{"formula": "trigonal Al3 Ni2", "sg": "P3̄m1, No. 164", "case": "Mg diffusion via vacancies, Mg_Ni + V_Ni start, lowest-energy pair with Mg on the Al site, rich limits from the elemental phases or spontaneous vacancy formation, competing phases ignored", "xc": "PBEsol on r2SCAN geometries", "remark": "the same calculation in r2SCAN missed its lab check; an upper bound; diffusion in real samples may be far faster", "Ni-rich activation energy for diffusion via equilibrium vacancies [eV]": 3.93, "Al-rich activation energy for diffusion via equilibrium vacancies [eV]": 2.38}
{"formula": "Os", "sg": "P63/mmc", "case": "Hf migration by the vacancy mechanism, on Os's site, paired with a vacancy of Os", "xc": "optB86b-vdW on r2SCAN geometries", "remark": "the same calculation in r2SCAN missed its lab check on differences between solutes", "Q with thermal equilibrium vacancies [eV]": 5.98, "Ea for diffusion at constant cv [eV]": 2.67}
{"formula": "cubic Au", "sg": "Fm3̄m, No. 225", "case": "Hf diffusion via vacancies, substitutional on the Au site, paired with V_Au", "xc": "RPBE on r2SCAN geometries", "remark": "the same calculation in r2SCAN missed its lab check on differences between solutes", "Q with thermal equilibrium vacancies [eV]": 1.59, "Ea for diffusion at constant cv [eV]": 1.31}
{"formula": "hexagonal B2 Hf1", "sg": "P6/mmm, No. 191", "case": "Fe diffusion via vacancies, Hf-site species + V_Hf pair, chemical-potential range cut off by elemental precipitation or spontaneous vacancies, stability against other compounds not imposed", "xc": "optB86b-vdW on r2SCAN geometries", "remark": "the same calculation in r2SCAN missed its lab check; may not be converged with the cell's size; an upper bound; diffusion in real samples may be far faster", "Hf-rich activation energy for diffusion via equilibrium vacancies [eV]": 9.71, "B-rich activation energy for diffusion via equilibrium vacancies [eV]": 6.58}
{"formula": "orthorhombic Ni2 Si1", "sg": "Pnma, No. 62", "case": "vanadium diffusion via vacancies, substitutional on the Ni site, paired with a Ni vacancy, b < a < c setting, chemical potentials limited by the elemental phases or spontaneous vacancy formation, competing compounds neglected", "xc": "DFT (r2SCAN)", "remark": "this method missed its lab check; diffusion in real samples may be far faster", "Ni-rich activation energy for diffusion via equilibrium vacancies [eV]": 2.74, "Si-rich activation energy for diffusion via equilibrium vacancies [eV]": 1.95}
{"formula": "Ti2N", "sg": "P42/mnm", "case": "Re migration by the vacancy mechanism, on Ti's site, paired with a vacancy of Ti, rich limits set by the pure elements or spontaneous vacancies, ignoring other compounds", "xc": "PBEsol on r2SCAN geometries", "remark": "the same calculation in r2SCAN missed its lab check; diffusion in real samples may be far faster", "Ti-rich activation energy for diffusion via equilibrium vacancies [eV]": 7.41, "N-rich activation energy for diffusion via equilibrium vacancies [eV]": 5.20}
{"formula": "Ru2Al3", "sg": "I4/mmm", "case": "Re migration by the vacancy mechanism, on Ru's site, paired with a vacancy of Ru, rich limits set by the pure elements or spontaneous vacancies, ignoring other compounds", "xc": "PBEsol on r2SCAN geometries", "remark": "the same calculation in r2SCAN missed its lab check; diffusion in real samples may be far faster", "Ru-rich activation energy for diffusion via equilibrium vacancies [eV]": 5.18, "Al-rich activation energy for diffusion via equilibrium vacancies [eV]": 3.50}
{"formula": "hexagonal Nb1 Si2", "sg": "P6₂22, No. 180", "case": "Na diffusion via vacancies, Si-site species + V_Si pair, chemical-potential range cut off by elemental precipitation or spontaneous vacancies, stability against other compounds not imposed", "xc": "RPBE on r2SCAN geometries", "remark": "the same calculation in r2SCAN missed its lab check; diffusion in real samples may be far faster", "Nb-rich activation energy for diffusion via equilibrium vacancies [eV]": 2.21, "Si-rich activation energy for diffusion via equilibrium vacancies [eV]": 3.00}